polar Pca2₁ ZrO2 containing Mg on 3.12% of cation sites together with compensating O-site vacancies on 1.56% of O sites ((001)-oriented film at -2% epitaxial strain, biaxial, one Zr31MgO63 special quasirandom structure, uniform switching through the t-phase) was studied in PBEsol (remark: not checked against measurements), where its switching barrier equals 31.1 meV per formula unit, its energy of the reversed state relative to the start, with the dopants left in place equals 9.0 meV per formula unit and its spontaneous polarization (half the charge switched along c) equals 56.0 μC/cm².

An O atom (neighbours Zn at 1.82 Å (which has 3 O), Zn at 1.96 Å (4 O), Zn at 1.99 Å (5 O); 2.85 Å from the defect) with the most spin in its sphere at an O vacancy (charge +1; the missing O was bonded to 1 In and 4 Zn; nearest metals Zn at 2.0 Å, Zn at 2.0 Å, Zn at 2.0 Å, In at 2.5 Å and Zn at 2.7 Å) in amorphous In-Zn oxide (In:Zn = 1:5) was studied in LAK on r²SCAN geometries (remark: a learned potential made the glass; it may ionize in a larger cell; this form is never the stable one in HSE06), where its net s spin on the atom (in its PAW sphere) equals 0.005 electrons and its net p spin on the atom (in its PAW sphere) equals 0.088 electrons.